Within RPBE + transition-state theory with a kT/h prefactor, a N3≡Ga• dangling bond near the Si3N4/GaN polar-face interfaces (0.6 Å into the GaN from interface 1, the Ga face, (0001), of GaN against Si3N4, total charge 0, reaction: Ga• + H2 → Ga-H + H) (remark: one path at one site in one model; a route with other bond changes is lower; the released atom ends up bonded, not free; an end point may not be fully relaxed; not checked against measurements) is found to have a log10 of the zero-point-corrected reverse rate per second (at 125 °C) of 10.8 and a log10 of the zero-point-corrected reverse rate per second (at 400 °C) of 11.9.
Within HSE06 + transition-state theory with a kT/h prefactor, an oxygen vacancy near the a-SiO2/β-Ga2O3(010) interface (0.8 Å into the β-Ga2O3 from interface 1, total charge +1, reaction: H in the O vacancy → the vacancy + H on a nearby anion) (remark: one path at one site in one model; may include a change elsewhere in the stack; the products have a lower arrangement; not checked against measurements) is found to have a log10 of the zero-point-corrected reverse rate per second (at 125 °C) of 1.8 and a log10 of the zero-point-corrected reverse rate per second (at 400 °C) of 6.6.
Within HSE06 + transition-state theory with a kT/h prefactor, an ordinary near-interfacial Si-Si bond in atomistic model 3 of SiO2 on a Si(001) substrate (1.6 Å into the Si from interface 1, total charge +1, reaction: Si-H-Si → Si-Si + H on a nearby anion) (remark: one path at one site in one model; the products have a lower arrangement; not checked against measurements) is found to have a log10 of the zero-point-corrected reverse rate per second (at 125 °C) of 3.6 and a log10 of the zero-point-corrected reverse rate per second (at 400 °C) of 7.7.
an O vacancy near the interface of amorphous SiO2 on amorphous InGaZnO4 (1.3 Å into the amorphous InGaZnO4 from interface 1, total charge +1, reaction: H in the O vacancy → the vacancy + H on a nearby anion) was studied in r²SCAN + transition-state theory with a kT/h prefactor (remark: one path at one site in one model; the products have a lower arrangement; not checked against measurements), where its log10 of the zero-point-corrected reverse rate per second (at 125 °C) equals 8.6 and its log10 of the zero-point-corrected reverse rate per second (at 400 °C) equals 10.6.
Within r²SCAN + transition-state theory with a kT/h prefactor, a Si dangling bond (backed by three Si, a centre of the Pb family) near the interface of Si2N2O on (001)-oriented Si (0.8 Å into the Si from interface 1, total charge 0, reaction: Si• + H2 → Si-H + H) (remark: one path at one site in one model; the released atom ends up bonded, not free; an end point may not be fully relaxed; more than one step, with one saddle converged; the products have a lower arrangement; the same calculation in HSE06 missed its lab check) is found to have a log10 of the zero-point-corrected reverse rate per second (at 125 °C) of 5.9 and a log10 of the zero-point-corrected reverse rate per second (at 400 °C) of 9.0.
Within HSE06 + transition-state theory with a kT/h prefactor, a Si dangling bond (three Si back bonds) near the interface of HfO2/SiO2/Si(001) (0.4 Å into the Si from interface 1, the upper (001) face of Si against SiO2, total charge +1, reaction: Si-H → bare Si + H in a nearby bond) (remark: one path at one site in one model; the products have a lower arrangement; this method missed its lab check) is found to have a log10 of the zero-point-corrected reverse rate per second (at 125 °C) of 5.8 and a log10 of the zero-point-corrected reverse rate per second (at 400 °C) of 8.9.
oxygen atom at a regular site near the amorphous Al2O3/amorphous InGaZnO4 interface (3.1 Å into the amorphous Al2O3 from interface 2, total charge +1, reaction: O-H → H on another O, sought towards the channel's middle) was studied in HISS + transition-state theory with a kT/h prefactor (remark: one path at one site in one model; may include a change elsewhere in the stack; the products have a lower arrangement; not checked against measurements), where its log10 of the zero-point-corrected reverse rate per second (at 125 °C) equals 9.7 and its log10 of the zero-point-corrected reverse rate per second (at 400 °C) equals 11.3.
Within HSE06 + transition-state theory with a kT/h prefactor, an O vacancy near the interface of amorphous Al2O3 on amorphous InGaZn4O7 (6.7 Å into the amorphous InGaZn4O7 from interface 2, total charge 0, reaction: the O vacancy + H2 → 2 H on its cations) (remark: one path at one site in one model; the products have a lower arrangement; not checked against measurements) is found to have a log10 of the zero-point-corrected reverse rate per second (at 125 °C) of 1.7 and a log10 of the zero-point-corrected reverse rate per second (at 400 °C) of 6.5.
A Si dangling bond (backed by two Si and one Ge, a model of the Pb1 centre) near the interface of SiO2 layer on Si0.5Ge0.5(001) strained to match silicon in-plane (1.0 Å into the Si0.5Ge0.5 from interface 1, total charge +1, reaction: Si-H + H on an anion → bare Si + H2) was studied in r²SCAN + transition-state theory with a kT/h prefactor (remark: one path at one site in one model; the products have a lower arrangement; a lower spin state wasn't relaxed; the same calculation in HSE06 missed its lab check), where its log10 of the zero-point-corrected reverse rate per second (at 125 °C) equals 7.6 and its log10 of the zero-point-corrected reverse rate per second (at 400 °C) equals 10.0.
Within HISS + transition-state theory with a kT/h prefactor, a Ga dangling bond back-bonded to three N atoms near the Al2O3/Al0.25Ga0.75N(0001) interface (0.9 Å into the Al0.25Ga0.75N from interface 1, the Ga face, (0001), of Al0.25Ga0.75N against Al2O3, total charge 0, reaction: Ga• + HCl → Ga-Cl + H) (remark: one path at one site in one model; not checked against measurements) is found to have a log10 of the zero-point-corrected reverse rate per second (at 125 °C) of 4.0 and a log10 of the zero-point-corrected reverse rate per second (at 400 °C) of 7.9.
Within r²SCAN+rVV10 + transition-state theory with a kT/h prefactor, oxygen vacancy (V_O) close to the interface between amorphous HfO2 and amorphous SiO2 (5.4 Å into the amorphous SiO2 from interface 1, total charge 0, reaction: Si-Si + H2 → Si-H + H-Si) (remark: one path at one site in one model; the products have a lower arrangement; not checked against measurements) is found to have a log10 of the zero-point-corrected reverse rate per second (at 125 °C) of -7.3 and a log10 of the zero-point-corrected reverse rate per second (at 400 °C) of 1.2.
Within HSE06 + transition-state theory with a kT/h prefactor, oxygen vacancy (V_O) close to the interface between amorphous HfO2 and amorphous In3GaZn2O8 (0.5 Å into the amorphous In3GaZn2O8 from interface 2, total charge 0, reaction: the O vacancy + H2 → 2 H on its cations) (remark: one path at one site in one model; may include a change elsewhere in the stack; not checked against measurements) is found to have a log10 of the zero-point-corrected reverse rate per second (at 125 °C) of -1.3 and a log10 of the zero-point-corrected reverse rate per second (at 400 °C) of 4.7.